First-principles data

LDA predicts that Ag2TiZn in Fm-3m (with the lattice vectors of ZnTiPt2) has a DOS near EF (about ±0.2 eV) of 0.433 states/eV per atom and an avg. Fermi velocity vF of 4.482 10⁵ m/s. LDA predicts that ordered SnS0.5Se0.25Te0.25 in Pm (with the lattice vectors of Ge4S2SeTe) (remark: doubtful) has a DOS near EF (about ±0.2 eV) of 0.077 states/eV per atom. LDA predicts that a sheet of SnSTe (on the lattice of MoSTe) has a DOS near EF (about ±0.2 eV) of 0.889 states/eV per atom. r2SCAN predicts that Ti2S3Se in P3m1 (remark: doubtful) has a DOS near EF (about ±0.2 eV) of 0.191 states/eV per atom. PBE gives ordered NbAs0.5P0.5 in Imm2 (uniaxially strained by +1.5% along [001], zero transverse strain) (remark: doubtful) a DOS near EF (about ±0.2 eV) of 0.210 states/eV per atom. PW91 predicts that NiPtFe in P3m1 has a DOS near EF (about ±0.2 eV) of 0.924 states/eV per atom, an avg. Fermi velocity vF of 3.817 10⁵ m/s, a spin polarization around the Fermi energy of -59.36 % and a largest local magnetic moment (spin contribution) of 2.804 μ_B. LDA gives a two-dimensional crystal of V2WS6 a DOS near EF (about ±0.2 eV) of 0.568 states/eV per atom and a largest local magnetic moment (spin contribution) of 0.000 μ_B. revPBE predicts that CoTi in P-6m2 has a DOS near EF (about ±0.2 eV) of 1.351 states/eV per atom and an avg. Fermi velocity vF of 2.237 10⁵ m/s. vdW-DF-C09 predicts that ordered Pd2Ge0.5Sn0.5 in P-6m2 has a DOS near EF (about ±0.2 eV) of 0.464 states/eV per atom. revPBE predicts that In2Cu3Rh3 in R-3m has a DOS near EF (about ±0.2 eV) of 0.709 states/eV per atom. PBE predicts that Nb3Mo3CoAg in R3 (+1.5% biaxial strain in the (0001) plane) has a DOS near EF (about ±0.2 eV) of 1.154 states/eV per atom, a spin polarization around the Fermi energy of 9.98 %, a largest local magnetic moment (spin contribution) of 0.990 μ_B, a ΔE vs. the undeformed cell of 4.950 meV per atom and an average in-plane stress (σxx + σyy)/2 (tensile > 0) of 3.378 GPa. PBEsol gives Pd2Co5 in C2/m (biaxially strained by +3% in the (100) plane, cell otherwise fixed) a DOS near EF (about ±0.2 eV) of 1.124 states/eV per atom, a spin polarization around the Fermi energy of -73.40 %, a largest local magnetic moment (spin contribution) of 1.843 μ_B and an average in-plane stress (σxx + σyy)/2 (tensile > 0) of 12.53 GPa. revPBE gives InLi3 in Fm-3m (uniaxial strain ∥ [110]: +1.5%) a DOS near EF (about ±0.2 eV) of 0.402 states/eV per atom and an avg. Fermi velocity vF of 8.459 10⁵ m/s. WC gives CoAl in Pm-3m (with the lattice vectors of TiCo) a DOS near EF (about ±0.2 eV) of 0.661 states/eV per atom, an avg. Fermi velocity vF of 2.645 10⁵ m/s and a largest local magnetic moment (spin contribution) of 0.000 μ_B. LDA predicts that titanium(II) chloride in P-3m1 (at 1 gigapascals) has a DOS near EF (about ±0.2 eV) of 0.651 states/eV per atom. In the lab, Ni3Fe (Pm-3m) shows a C11 of 246 GPa (298 K). PBE predicts that L12 Ni3Fe in Pm-3m has a DOS near EF (about ±0.2 eV) of 0.748 states/eV per atom, an avg. Fermi velocity vF of 3.266 10⁵ m/s, a spin polarization around the Fermi energy of -59.73 %, an arithmetic mean of the Voigt and Reuss shear moduli of 98.64 GPa, a VRH Young's modulus of 253.7 GPa and an elastic stiffness constant C11 of 279.6 GPa. AM05 predicts that Pt4GeV in P-6m2 has a DOS near EF (about ±0.2 eV) of 0.951 states/eV per atom, a spin polarization around the Fermi energy of 25.65 % and a largest local magnetic moment (spin contribution) of 0.802 μ_B. revTPSS gives ordered PtGe0.5Si0.5 in Pmn2_1 a DOS near EF (about ±0.2 eV) of 0.227 states/eV per atom. PBE gives In2PdLi in Fm-3m a DOS near EF (about ±0.2 eV) of 0.278 states/eV per atom, an avg. Fermi velocity vF of 10.41 10⁵ m/s, an arithmetic mean of the Voigt and Reuss shear moduli of 26.30 GPa, a VRH Young's modulus of 69.85 GPa, an elastic stiffness constant C11 of 81.90 GPa and an elastic stiffness constant C12 of 60.68 GPa. PBE predicts that a two-dimensional crystal of VAlTe4 (in-plane εxx = εyy = +1.6%) has a DOS near EF (about ±0.2 eV) of 0.587 states/eV per atom, a spin polarization around the Fermi energy of 41.31 % and a largest local magnetic moment (spin contribution) of 1.133 μ_B. LDA predicts that FeInSe2 in I4/mcm (remark: doubtful) has a DOS near EF (about ±0.2 eV) of 0.919 states/eV per atom. PBE predicts that L12 Co3Nb has a DOS near EF (about ±0.2 eV) of 1.031 states/eV per atom and an avg. Fermi velocity vF of 2.513 10⁵ m/s. PBE gives TiZr2C3 in P-3m1 a DOS near EF (about ±0.2 eV) of 0.153 states/eV per atom. RPBE+D3 predicts that BiLiSe3 in R-3c has a DOS near EF (about ±0.2 eV) of 0.556 states/eV per atom. PBE predicts that HgCsBr3 in Pm-3m (at 0.5 gigapascals) has a DOS near EF (about ±0.2 eV) of 0.144 states/eV per atom. revPBE predicts that Bi2In3Ag3 in Pm ((001) plane strained biaxially by +1%) has a DOS near EF (about ±0.2 eV) of 0.389 states/eV per atom. r2SCAN gives Al5RuW2 in P4/mmm (strained +2.25% in shear between [100] and [001]) a DOS near EF (about ±0.2 eV) of 0.528 states/eV per atom. PBEsol predicts that gallium monophosphide in P6_3/mmc has a DOS near EF (about ±0.2 eV) of 0.363 states/eV per atom, an avg. Fermi velocity vF of 7.579 10⁵ m/s and a total energy per atom referenced to the wurtzite (B4) structure of 378.3 meV per atom. r2SCAN predicts that Al2Zr4CN in P-3m1 has a DOS near EF (about ±0.2 eV) of 0.349 states/eV per atom. When unstrained CoFe (Pm-3m) is measured, the ordered moment is 2.8 μB (for Fe, ordered alloy, approximate, neutron diffraction and magnetization). PBEsol predicts that B2 CoFe in Pm-3m (-2% biaxial strain in the (001) plane) has a DOS near EF (about ±0.2 eV) of 0.783 states/eV per atom, an avg. Fermi velocity vF of 3.591 10⁵ m/s, a spin polarization around the Fermi energy of -61.29 %, a largest local magnetic moment (spin contribution) of 2.670 μ_B, a ΔE vs. the undeformed cell of 7.348 meV per atom and an average in-plane stress (σxx + σyy)/2 (tensile > 0) of -4.956 GPa. PBE predicts that Pb2ZrNbO6 in I4mm has a DOS near EF (about ±0.2 eV) of 0.386 states/eV per atom. PBEsol predicts that Sn2CuAg2Ni3 in Pm ((010) plane strained biaxially by +1%) has a DOS near EF (about ±0.2 eV) of 0.484 states/eV per atom, a ΔE vs. the undeformed cell of 1.588 meV per atom and an average in-plane stress (σxx + σyy)/2 (tensile > 0) of 1.846 GPa.